Simulation summary

ZnIn$_6$SiN$_8$ (P$\bar{4}$2m), tin atom occupying a silicon lattice site, 1/4 substitution by r2SCAN+rVV10 (remark: doubtful: it includes the strain energy of another functional's geometry) → energy of substitution 2.87 eV
SrIr$_2$O$_6$ (P$\bar{3}$1m), platinum atom occupying an iridium lattice site, 1/6 substitution by r2SCAN (remark: doubtful) → average DOS within approximately ±0.4 eV of the Fermi level 0.446 states/eV per atom, spin polarisation of the electronic states near the Fermi level -13.25 %, maximum spin magnetic moment on a single atom 0.905 Bohr magnetons
CaTlTeI, isolated sheet by r2SCAN+D3(BJ) → theoretical maximum bandgap in the neighbourhood of the Fermi energy 2.776 eV, theoretical HOMO-LUMO energy gap ΔE$_{HL}$ 2.776 eV
ZrTe (P$\bar{6}$m2), manganese atom occupying a zirconium lattice site, 1/18 substitution by PBEsol+DMFT → largest screened d-shell local moment in the paramagnetic phase 3.792 Bohr magnetons, max. instantaneous d moment 3.880 Bohr magnetons
La$_4$SnSb$_2$ (I$\bar{4}$2d), gallium atom occupying a tin lattice site, 1/4 substitution by HSE06 → average DOS within approximately ±0.4 eV of the Fermi level 0.747 states/eV per atom
ordered Hf$_{0.2}$Ti$_{0.8}$C (C2/m) by r2SCAN → cell length a 10.31 angstrom, lattice parameter b 3.112 angstrom, cell parameter along the c axis 7.617 angstrom, mass per unit volume 6.714 g/cc, average nearest-neighbor distance 2.157 angstrom, interaxial angle β in the conventional cell 119.5 degrees
Ni$_2$In$_3$ (P$\bar{3}$m1), (11$\bar{2}$0) surface plane, film 8.7 angstroms in thickness by r2SCAN+rVV10 → vacuum work function 4.48 eV
Cs$_2$MoOCl$_5$ (I4mm), (100) surface plane, film 10.7 angstroms in thickness by HSE06 → average nearest-neighbor distance 2.503 angstrom, slab thickness between the outermost nuclei 10.62 angstrom, minimum atomic pair distance r$_{min}$ 1.658 angstrom
Cs$_2$AcBiTe$_4$ (P2/m) by PBEsol → Debye temperature (elastic) 142.4 K
ordered K$_{0.5}$Na$_{0.5}$AlSi (P4mm), neutral aluminum vacancy defect, 48-atom supercell, referenced to the pure elements by AM05 (remark: doubtful: it includes the strain energy of another functional's geometry) → formation enthalpy 1.74 eV
ZrPdSi (Pnma), vanadium atom occupying a zirconium lattice site, 1/8 substitution by r2SCAN → net spin magnetic moment per cell 0.952 Bohr magnetons, maximum spin magnetic moment on a single atom 1.663 Bohr magnetons
FeIrPt6 (I4/mmm) by HSE06 (remark: doubtful: it includes the strain energy of another functional's geometry) → heat of formation -0.24 eV atom⁻¹
β-Al$_2$TiO$_5$, iron atom occupying an aluminum lattice site, 1/12 substitution by WC → net spin magnetic moment per cell 5 Bohr magnetons, maximum spin magnetic moment on a single atom 4.008 Bohr magnetons
SnGe9 (I-4m2), neutral Ge vacancy (site 1 of 5), 30-atom cell, Ge-rich by PBEsol → formation enthalpy 2.43 eV
Sb$_3$AsS$_6$, isolated sheet by PBEsol (remark: doubtful) → valence band maximum below the vacuum level 5.42 eV
La$_3$CoAl$_3$Sn$_2$ (P31m), neutral antisite tin on the aluminum sublattice, 27-atom supercell by r2SCAN → average outward breathing displacement of the defect's nearest neighbours 0.058 angstrom, maximum host-atom displacement Δr$_{max}$ 0.114 angstrom
ordered GaTe$_{0.125}$Se$_{0.375}$S$_{0.5}$ (Cm), arsenic atom occupying a selenium lattice site (site 3 of 3), doped with 8.33% arsenic by rVV10 → theoretical maximum bandgap in the neighbourhood of the Fermi energy 0.554 eV, theoretical HOMO-LUMO energy gap ΔE$_{HL}$ 0.000 eV
Y2NiZn (P4/mmm), (110) surface, 9.7 Å film by r2SCAN → vacuum work function 3.26 eV
YTi$_2$Al$_4$ (I4/mmm), (100) surface plane, film 10.3 angstroms in thickness by HISS → average DOS within approximately ±0.2 eV of the Fermi level 0.683 states/eV per atom
SrMoGeO$_5$ (C2/c), neutral hydrogen interstitial, 32-atom supercell by HISS → theoretical maximum bandgap in the neighbourhood of the Fermi energy 1.388 eV, theoretical HOMO-LUMO energy gap ΔE$_{HL}$ 1.388 eV, net spin magnetic moment per cell 9 Bohr magnetons, maximum spin magnetic moment on a single atom 1.747 Bohr magnetons
Sr$_5$Ge$_2$Sb (Fmmm), neutral strontium vacancy defect (14-fold site), 32-atom supercell by vdW-DF2 → average DOS within approximately ±0.4 eV of the Fermi level 0.470 states/eV per atom
Ti8HfVGe6 (I-42m) by r2SCAN → mass per unit volume 6.796 g/cc, average nearest-neighbor distance 2.614 angstrom, cell length a 10.02 angstrom, cell parameter along the c axis 5.105 angstrom, mean interatomic distance between vanadium and its 6 nearest neighbouring atoms 2.581 angstrom, mean interatomic distance between hafnium and its 6 nearest neighbouring atoms 2.635 angstrom
LiNbO2 (R3m) by LDA → theoretical maximum bandgap in the neighbourhood of the Fermi energy 1.644 eV, theoretical HOMO-LUMO energy gap ΔE$_{HL}$ 1.644 eV
WMo3Se5Te3 (Pm) by HSE06 → theoretical maximum bandgap in the neighbourhood of the Fermi energy 1.258 eV, theoretical HOMO-LUMO energy gap ΔE$_{HL}$ 1.258 eV